First-principles data

| crystal | space group | functional | remark | result |
|---|---|---|---|---|
| TiFe14Ga | #65 | r2SCAN | - | mean Bader basin volume (Ti) 9.5 Å³; mean Bader basin volume (Fe) 12.1 Å³; mean Bader basin volume (Ga) 13.6 Å³ |
| Ce3MgAlS7 | #173 | r2SCAN shifted to the HSE06 gap | - | onset of direct absorption at 1 per μm 3.46 eV; theoretical onset above band gap 0.28 eV; onset of direct absorption at 10 per μm 5.13 eV; direct absorption at 589 nm 0.00 per μm; efficiency of an ideal solar cell 0.5 μm thick by direct absorption 1.0 % |
| MgSn | #166 | r2SCAN | - | plasma frequency 7.77 eV; rms Fermi velocity 14.5 ×10⁵ m/s; resistivity times mean free path 12.3 ×10⁻¹⁶ Ω m²; lowest plasma frequency 2.75 eV; highest plasma frequency 9.31 eV; resistivity times mean free path along best axis 8.77 ×10⁻¹⁶ Ω m² |
| KPbSCl | #160 | r2SCAN+rVV10 | - | mean electron mass 0.49 electron masses |
| Li4Y3BiSe8 | #166 | r2SCAN shifted to the HSE06 gap+SOC | - | theoretical onset above band gap 0.38 eV; onset of direct absorption at 10 per μm 2.79 eV; direct absorption at 589 nm 0.00 per μm; efficiency of an ideal solar cell 0.5 μm thick by direct absorption 9.2 % |
| tavorite LiV(PO4)F | - | r2SCAN+U | - | net moment 0.2 μB per atom |
| KAcCoO4 | #11 | r2SCAN+U | - | mean spins with what they induce (Co) 5 μB |
| LaAgW2O8 | P-1 | HSE06 | - | theoretical band gap 3.1 eV |
| Ba6Sb2AsTe | #14 | r2SCAN+rVV10 | - | states at the Fermi level per eV per atom of its element (Te 5p) 0.041 |
| CaBi2TeO8 | #65 | r2SCAN | - | shear modulus 57.9 GPa; Young's modulus 152 GPa; Poisson ratio 0.31; density 6.94 g/cm³; hydrostatic bulk modulus 133 GPa; universal anisotropy index 1.8 |
| Mg4CuAg2 | #166 | r2SCAN | - | field gradient Vzz (Cu) 0.29 ×10²¹ V/m²; field gradient's asymmetry (Cu) 0.00; quadrupole coupling size (Cu) 1.55 MHz; highest NQR line (Cu) 0.773 MHz |
| Cu3Au3Zn2 | #71 | r2SCAN | - | colour CIELAB (L*) 88; colour CIELAB (a*) 6; colour CIELAB (b*) 18; colour CIELAB (C*) 19 |
| KPaP2 | #166 | r2SCAN+rVV10 | - | energy of formation -1.0 eV per atom |
| TiIrPdAl | #119 | r2SCAN | - | energy of formation -0.9 eV per atom |
| RbLiFe2Cl8 | C2/m | r2SCAN+U+rVV10 | - | field gradient Vzz (Rb) -4.27 ×10²¹ V/m²; field gradient's asymmetry (Rb) 0.61; quadrupole coupling size (Rb) 13.8 MHz; highest NQR line (Rb) 7.31 MHz; field gradient Vzz (Li) 0.037 ×10²¹ V/m²; field gradient's asymmetry (Li) 0.98 |
| LaYGa2 | Amm2 | r2SCAN | - | reflectance (450 nm) 48 %; reflectance (550 nm) 50 %; reflectance (633 nm) 49 %; reflectance (650 nm) 48 % |
| HgIn2UI6 | #1 | r2SCAN+U shifted to the HSE06 gap | - | refractive index at 589 nm (at 31° from a) 2.37; refractive index at 589 nm (at 58° from b) 2.46; refractive index at 589 nm (perpendicular to the ab plane) 2.52 |
| TlAg2CaCl8 | P2/m | r2SCAN+rVV10 | - | electron density of states mass 6.9 m_e; effective density of conduction states at 300 K 4.5e+20 per cm³; distance to the next conduction band of its spin 1.04 eV; hole mass 3.0 m_e; hole density of states mass 6.3 m_e; effective density of valence states at 300 K 4e+20 per cm³ |
| Ca2NiWO6 | #14 | r2SCAN+U | - | mean electron mass 3.40 electron masses |
| Fe4Ni3 | #139 | r2SCAN | elastically unstable | density 8.29 g/cm³ |
| CaIrZnSn | #12 | r2SCAN | - | electrons per atom (filled shells, Sn 5p) 3.0; band centre from the Fermi level (filled shells, Sn 5p) -3.24 eV |
| Rh6CuGa5 | #65 | r2SCAN | - | volume 13 Å³ per atom |
| ScCu4Au | F-43m | r2SCAN | - | unscreened plasma energy of free electrons 4.06 eV; lowest plasmon 10.71 eV; plasmonic quality −ε1/ε2 at 633 nm 0.11; sunlight absorbed by an opaque piece 39 %; daylight through a 10 nm film 23 %; mean interband ε2 from 800 to 2500 nm 33 |
| PuVCl6 | #12 | HSE06 | - | theoretical least direct gap 1.84 eV |
| TiAsO4 | Cm | r2SCAN+U | - | distance to the next valence band 0.01 eV |
| Ca2YAu | #99 | r2SCAN | - | mean Bader basin volume (Ca) 22.7 Å³; mean Bader basin volume (Y) 41.1 Å³; mean Bader basin volume (Au) 41.2 Å³ |
| CaMg6Ga6 | #71 | r2SCAN | - | interband ε2 (3 eV) 10; interband ε2 (5 eV) 2.5 |
| Zr3CSe3 | P21/m | r2SCAN | - | reflectance (450 nm) 33 %; reflectance (550 nm) 36 %; reflectance (633 nm) 41 %; reflectance (650 nm) 41 % |
| RhIrZnGe | #216 | r2SCAN | - | unscreened plasma energy of free electrons 4.89 eV; lowest plasmon 19.59 eV; sunlight absorbed by an opaque piece 45 %; daylight through a 10 nm film 23 %; mean interband ε2 from 800 to 2500 nm 27 |
| GaPSe2S2 | P1 | r2SCAN+rVV10 | - | gap slope with pressure -119 meV/GPa; theoretical gap slope with log volume 3.08 eV; theoretical least direct gap slope with log volume 0.60 eV; hydrostatic bulk modulus 26.0 GPa |
| Mn3GaC2 | #194 | r2SCAN | - | mean Bader charge (Mn) 0.98 e; mean Bader charge (Ga) -0.26 e; mean Bader charge (C) -1.34 e |
| FrPd2F5 | #74 | r2SCAN | - | field gradient Vzz (Fr) 12.0 ×10²¹ V/m²; field gradient's asymmetry (Fr) 0.91 |